Computed values

compound, symmetry, case, functional, remark, E_form [eV]
As6 Ga3 In4 Sb1, R3m, "neutral indium vacancy (V(In)) (site 4 of 4), 42-atom cell, from the pure elements", SevenNet-l3i5 (machine-learned potential), -, 1.92
Ge6S3Se2Te, Cm, "neutral Te-on-Se antisite (site 2 of 2), 36-atom cell, from the pure elements", SG4, doubtful: it includes the strain energy of another functional's geometry, 0.42
P2 Pd4 Y1, P4₂/mnm, "neutral yttrium self-interstitial (Yᵢ), 28-atom cell, from the pure elements", DFT-r2SCAN, "doubtful: the cell, or its vacuum, may be too small for this result", 3.54
Ge15 Sn1, R3m, "neutral germanium vacancy (V(Ge)) (site 5 of 15), 48-atom cell, Sn-rich", SevenNet-l3i5 (machine-learned potential), -, 1.58
Hf1 Se3 Te1 Ti1, P2₁/m, "neutral selenium self-interstitial (Seᵢ), 24-atom cell, from the pure elements", PET-OMat-S (machine-learned potential), doubtful: it includes the strain energy of another functional's geometry, 1.49
Ba2 S1, P4/nmm, "neutral sulfur self-interstitial (Sᵢ), 24-atom cell, Ba-rich", MACE-MPA-0 (machine-learned potential), -, -0.21
Al1 Li5 S4, P2₁/m, "neutral sulfur vacancy (V(S)) (site 2 of 3), 40-atom cell, from the pure elements", DFT-HSE06, doubtful: it includes the strain energy of another functional's geometry, 4.02
Al1 Na1 P2 S6, Fdd2, "neutral sulfur vacancy (V(S)) (site 1 of 3), 40-atom cell, from the pure elements", DFT-PBEsol, -, 1.08
Pb3Zn2S5, C2/m, "neutral H interstitial, 30-atom cell, from the pure elements", DFT-HSE06, doubtful: it includes the strain energy of another functional's geometry, 0.95
Pd5CuSe8, I-4m2, "neutral Pd vacancy (4-fold site), 28-atom cell, from the pure elements", DFT-PBEsol, -, 0.65
N1 Sc1 Sn1 Ti1, P-3m1, "neutral tin-on-titanium antisite (Sn(Ti)), 32-atom cell, from the pure elements", DFT-HSE06, doubtful: it includes the strain energy of another functional's geometry, 4.95
CdZn3S3Se, Pma2, "neutral Se vacancy, 32-atom cell, from the pure elements", r2SCAN+rVV10, -, 3.27
Ca2 Pt1 Sr1, Pnma, "neutral strontium vacancy (V(Sr)), 32-atom cell, from the pure elements", DFT-PBEsol, doubtful, 1.66
Ga2AlN2As, Pm, "neutral As-on-Ga antisite (site 1 of 4), 24-atom cell, from the pure elements", DFT-r2SCAN, -, 2.82
Cd1 Pb2 Se4 Sn1, R-3m, "neutral lead-on-tin antisite (Pb(Sn)), 32-atom cell, from the pure elements", r2SCAN+SOC, doubtful: it includes the strain energy of another functional's geometry, -0.31
As1 Br5 Cs2, I4mm, "neutral cesium vacancy (V(Cs)), 32-atom cell, from the pure elements", DFT (LDA), doubtful: it includes the strain energy of another functional's geometry, 4.75
rock-salt sodium hydride, -, "neutral hydrogen vacancy (V(H)), 54-atom cell, H-rich", MACE-MPA-0 (machine-learned potential), -, 0.83
Nb1 O5 V1, C2, "neutral oxygen vacancy (Vac(O)) (site 1 of 6), 28-atom cell, from the pure elements", DFT-r2SCAN, doubtful: it includes the strain energy of another functional's geometry, 5.14
Cu2 Mn1 S4 Zr1, Fmm2, "neutral copper-on-zirconium antisite (Cu(Zr)), 32-atom cell, from the pure elements", DFT-r2SCAN, -, 4.61
Cd1 S5 Se1 Zn5, Cm, "neutral sulfur vacancy (V(S)) (site 1 of 5), 36-atom cell, from the pure elements", DFT-HSE06, doubtful: it includes the strain energy of another functional's geometry, 3.15
As1 In3 P1 Sb1, P-4m2, "neutral phosphorus-on-arsenic antisite (P(As)), 24-atom cell, from the pure elements", PET-OMAD-S (machine-learned potential), -, 0.05
W2CrTeO12, P1, "neutral O vacancy (site 10 of 12), 32-atom cell, from the pure elements", BEEF-vdW, doubtful: it includes the strain energy of another functional's geometry, 1.46
phosphorus pentabromide (PBr₅), Pbcm, "neutral bromine vacancy (V(Br)) (site 1 of 4), 48-atom cell, Br-rich", DFT-PBEsol, -, 1.73
Au1 C1 Nb2, R-3m, "neutral gold vacancy (V(Au)), 28-atom cell, from the pure elements", DFT-r2SCAN, -, 2.02
Rh1 Sb1 V1, F-43m, "neutral antimony-on-rhodium antisite (Sb(Rh)), 24-atom cell, from the pure elements", r2SCAN+rVV10, -, 4.30
Ba1 Ca1 O6 Sn2, Pmn2₁, "neutral calcium-on-barium antisite (Ca(Ba)), 40-atom cell, from the pure elements", DFT-r2SCAN, -, -0.12
Bi1 Na1 O6 Sc2, R3, "neutral oxygen vacancy (V(O)) (4-fold site), 40-atom cell, from the pure elements", DFT-r2SCAN, -, 2.49
Ca2 Pt3 Zn1, R-3m, "neutral hydrogen interstitial (Hᵢ), 24-atom cell, from the pure elements", vdW-DF3-opt2, doubtful: it includes the strain energy of another functional's geometry, 0.15
Al4 Co2 Nb1 Ru3, P4mm, "neutral ruthenium vacancy (V(Ru)) (next to 8 Al, 2 Co and 4 Ru), 40-atom cell, from the pure elements", DFT-HSE06, doubtful: it includes the strain energy of another functional's geometry, 2.09
Mg1 Pd6 Sc1, P4/mmm, "neutral palladium-on-magnesium antisite (Pd(Mg)), 32-atom cell, from the pure elements", DFT-HSE06, doubtful: it includes the strain energy of another functional's geometry, 2.05
SnGe2Te3, Cm, "neutral Te vacancy (site 4 of 6), 36-atom cell, from the pure elements", DFT-HSE06, doubtful: it includes the strain energy of another functional's geometry, 2.63
Ag2 Al7 Ca1 Sr2, C2/m, "neutral strontium self-interstitial (Srᵢ), 36-atom cell, from the pure elements", vdW-DF-cx, doubtful: it includes the strain energy of another functional's geometry, 2.31